Simulation summary

Crystal; Method; Result
cubic YP (100) deposited on β-SiB3 (010); r2SCAN+rVV10; "shortest interfacial contact distance 2.18 Å; dipole-induced potential shift at the interface -0.24 eV"
tetragonal CrO2 (100) deposited on bixbyite Dy2O3 (110); r2SCAN+rVV10; "shortest interfacial contact distance 1.77 Å; dipole-induced potential shift at the interface 2.54 eV"
hexagonal Nb2AlC (0001) deposited on tetragonal Cu2ZnGeS4 (001); r2SCAN+rVV10; "shortest interfacial contact distance 2.45 Å; dipole-induced potential shift at the interface 0.07 eV"
Pm-3m CoAl(110) on F-43m TiCoSb(110); r2SCAN+rVV10; "shortest interfacial contact distance 2.44 Å; dipole-induced potential shift at the interface 1.08 eV"
TaN (10-11) [P-6m2] deposited on monoclinic Cu2GeSe3 (010); r2SCAN+rVV10; "shortest interfacial contact distance 2.56 Å; dipole-induced potential shift at the interface -0.35 eV"
orthorhombic Pd7Se4 (010) deposited on orthorhombic PtF4 (110); r2SCAN+rVV10; "shortest interfacial contact distance 2.19 Å; dipole-induced potential shift at the interface -2.54 eV"
rhombohedral Ni3C (01-12) deposited on tetragonal TeO2 (101); r2SCAN+rVV10; "shortest interfacial contact distance 1.86 Å; dipole-induced potential shift at the interface -0.43 eV"
orthorhombic ZrGe2 (001) deposited on monoclinic As2Te3 (001); r2SCAN+rVV10; "shortest interfacial contact distance 2.42 Å; dipole-induced potential shift at the interface -0.23 eV"
cubic Co2MnSi (110) deposited on tetragonal SrTiN2 (001); r2SCAN+rVV10; "shortest interfacial contact distance 1.97 Å; dipole-induced potential shift at the interface 2.64 eV"
tetragonal Pt2Si (100) deposited on cubic CdSe (100); r2SCAN+rVV10; "shortest interfacial contact distance 2.44 Å; dipole-induced potential shift at the interface -0.73 eV"
tetragonal AlInP2 (100) [zincblende (110)] deposited on SiO2 (100) [P4_12_12]; r2SCAN+rVV10; shortest interfacial contact distance 1.67 Å
3C-Ag (111) deposited on triclinic Mg2V2O7 (010); r2SCAN+rVV10; "shortest interfacial contact distance 2.32 Å; dipole-induced potential shift at the interface -0.49 eV"